Computed values

Task: estimate the harmonic transition-state theory on RPBE//rev-vdW-DF2 result for the reaction HCHO* → HCO* + H* on Rh(111) precovered with 1.9 (Cp) per nm² (1.57 nm² cell).
Answer: log10 of the forward rate constant in s⁻¹ (200 °C) 12.8, log10 of the forward rate constant in s⁻¹ (300 °C) 12.8, log10 of the forward rate constant in s⁻¹ (400 °C) 12.9 and log10 of the backward rate constant in s⁻¹ (300 °C, per site at unit coverages) 7.6

Q: What does harmonic transition-state theory on r2SCAN+rVV10//rev-vdW-DF2 give for CC(O)CO(a) → CCO(a) + CO(a) on the iridium (100) surface (remark: the same calculation in rev-vdW-DF2 missed its lab check on barriers)?
A: The log10 of the forward rate constant in s⁻¹ (200 °C) is 11.9, the log10 of the forward rate constant in s⁻¹ (300 °C) is 12.2, the log10 of the forward rate constant in s⁻¹ (400 °C) is 12.4 and the log10 of the backward rate constant in s⁻¹ (300 °C, per site at unit coverages) is -4.2.

Task: estimate the harmonic transition-state theory on r2SCAN+rVV10//rev-vdW-DF2 result for the reaction Mo(N(CH3)2)4* → Mo(N(CH3)2)3* + N(CH3)2* on Mo(321) precovered with 5.4 Si per nm² (1.67 nm² cell) (remark: the same calculation in rev-vdW-DF2 missed its lab check on clean surfaces' barriers; the barrier may be too high, as the path starts above the reactants' lowest state; only an estimate, as no saddle converged; may be too fast, as any rise to the separated fragments isn't counted).
Answer: log10 of the forward rate constant in s⁻¹ (200 °C) 7.0, log10 of the forward rate constant in s⁻¹ (300 °C) 8.1, log10 of the forward rate constant in s⁻¹ (400 °C) 8.9 and log10 of the reaction probability per collision from the gas (300 °C) 0.0

Q: What does harmonic transition-state theory on rev-vdW-DF2 give for the reaction Ru(C2H5)Cp(CO)2* + O* → Ru(C2H5)Cp(CO)* + CO2* on Ru(0001) precovered with 7.5 O per nm² (simulation cell of 1.59 nm² in the surface plane) (remark: this method missed its lab check on clean surfaces' barriers; an adsorbed state may be short-lived; the barrier may be far too high, as the path may not begin at the reactant's lowest pose; the barrier may be too low, as DFT didn't follow the whole path; may be too fast, as any rise to the separated fragments isn't counted)?
A: The log10 of the forward rate constant in s⁻¹ (200 °C, per site at unit coverages) is -8.1, the log10 of the forward rate constant in s⁻¹ (300 °C, per site at unit coverages) is -4.4 and the log10 of the forward rate constant in s⁻¹ (400 °C, per site at unit coverages) is -1.8.

Task: estimate the harmonic transition-state theory on r2SCAN+rVV10//rev-vdW-DF2 result for the conversion of adsorbed RuF2 and adsorbed hydrogen into adsorbed RuF and adsorbed HF on Al/Ru-terminated RuAl(110) (remark: the same calculation in rev-vdW-DF2 missed its lab check on barriers; the saddle is only one stage's, and another may be higher; DFT didn't follow the whole path; the slab's lower magnetic state isn't used).
Answer: log10 of the forward rate constant in s⁻¹ (200 °C, per site at unit coverages) -5.1, log10 of the forward rate constant in s⁻¹ (300 °C, per site at unit coverages) -1.7, log10 of the forward rate constant in s⁻¹ (400 °C, per site at unit coverages) 0.7 and log10 of the backward rate constant in s⁻¹ (300 °C, per site at unit coverages) 8.0

Task: estimate the harmonic transition-state theory on optB88-vdW//rev-vdW-DF2 result for the reaction NiCp(NO)* → Ni(NO)* + (Cp)* on Al/Ni-terminated NiAl(110) precovered with 2.1 CH3CH(CH2)CH3 per nm² (simulation cell of 0.94 nm² in the surface plane) (remark: the same calculation in rev-vdW-DF2 missed its lab check on clean surfaces' barriers; a lower path may have been missed; DFT didn't follow the whole path; may be too fast, as any rise to the separated fragments isn't counted).
Answer: log10 of the forward rate constant in s⁻¹ (200 °C) -12.2, log10 of the forward rate constant in s⁻¹ (300 °C) -7.7, log10 of the forward rate constant in s⁻¹ (400 °C) -4.5 and log10 of the reaction probability per collision from the gas (300 °C, if the layer doesn't block it) -4.0

Task: estimate the harmonic transition-state theory on optB88-vdW//rev-vdW-DF2 result for the decomposition of SiH3Cl* to SiH3* + Cl* over Ni/Si-terminated NiSi(111) in the presence of coadsorbed CO (8.6 nm⁻²) (simulation cell of 1.16 nm² in the surface plane) (remark: the same calculation in rev-vdW-DF2 missed its lab check on clean surfaces' barriers; the surface itself rearranges; the barrier may be too high, as the path starts above the reactants' lowest state; the layer rearranges into a higher form than its reference, and a lower one may exist).
Answer: log10 of the forward rate constant in s⁻¹ (200 °C) -10.4, log10 of the forward rate constant in s⁻¹ (300 °C) -6.6 and log10 of the forward rate constant in s⁻¹ (400 °C) -3.9

Task: estimate the harmonic transition-state theory on RPBE//rev-vdW-DF2 result for the reaction HCl* + O* → OH* + Cl* on Al/Rh-terminated RhAl(110) (remark: no saddle, as the path falls straight to the products).
Answer: log10 of the forward rate constant in s⁻¹ (200 °C, per site at unit coverages) 13.0, log10 of the forward rate constant in s⁻¹ (300 °C, per site at unit coverages) 12.9, log10 of the forward rate constant in s⁻¹ (400 °C, per site at unit coverages) 12.7 and log10 of the backward rate constant in s⁻¹ (300 °C, per site at unit coverages) 7.6

Q: What does harmonic transition-state theory on r2SCAN+rVV10//rev-vdW-DF2 give for the surface reaction SiH3CH3* → SiH2CH3* + H* on CoSi (100), Co/Si-terminated, carrying 1.9 Cp per nm² beforehand (simulation cell of 1.56 nm² in the surface plane) (remark: the same calculation in rev-vdW-DF2 missed its lab check on clean surfaces' barriers; it may split as it lands; the slab's lower magnetic state isn't used)?
A: The log10 of the forward rate constant in s⁻¹ (200 °C) is 11.9, the log10 of the forward rate constant in s⁻¹ (300 °C) is 12.1 and the log10 of the forward rate constant in s⁻¹ (400 °C) is 12.3.

Task: estimate the harmonic transition-state theory on r2SCAN+rVV10//rev-vdW-DF2 result for CH2OH(ads) → HCHO(ads) + H(ads) on Al/Cu-terminated θ-CuAl2(101) (remark: the same calculation in rev-vdW-DF2 missed its lab check on barriers).
Answer: log10 of the forward rate constant in s⁻¹ (200 °C) 7.4, log10 of the forward rate constant in s⁻¹ (300 °C) 8.3, log10 of the forward rate constant in s⁻¹ (400 °C) 8.9 and log10 of the backward rate constant in s⁻¹ (300 °C, per site at unit coverages) 2.4

Task: estimate the harmonic transition-state theory on r2SCAN+rVV10//rev-vdW-DF2 result for the reaction cyclo[C(CH2CH3)(SiCl)CHCHCHCH]* → (EtCp)* + SiCl* on Co/Si-terminated CoSi2(110) (remark: the same calculation in rev-vdW-DF2 missed its lab check on barriers).
Answer: log10 of the forward rate constant in s⁻¹ (200 °C) 6.5, log10 of the forward rate constant in s⁻¹ (300 °C) 7.8, log10 of the forward rate constant in s⁻¹ (400 °C) 8.7 and log10 of the backward rate constant in s⁻¹ (300 °C, per site at unit coverages) 1.1

Q: What does harmonic transition-state theory on optB88-vdW//rev-vdW-DF2 give for the reaction SiH2I2* → SiH2I* + I* on Si-terminated Mo3Si(110) precovered with 14.8 F per nm² (1.35 nm² cell) (remark: the same calculation in rev-vdW-DF2 missed its lab check on clean surfaces' barriers; the surface itself rearranges; the layer rearranges into a lower form than its reference; an adsorbed state may be short-lived; it may split as it lands; the layer has a lower arrangement that the search missed; counts from the reactant's rearranged layer; the top may be too high, as its layer is in a higher form than the reactant's; may include a further rebuilding of the surface; only an estimate, as no saddle converged)?
A: The log10 of the forward rate constant in s⁻¹ (200 °C) is -15.4, the log10 of the forward rate constant in s⁻¹ (300 °C) is -10.7 and the log10 of the forward rate constant in s⁻¹ (400 °C) is -7.4.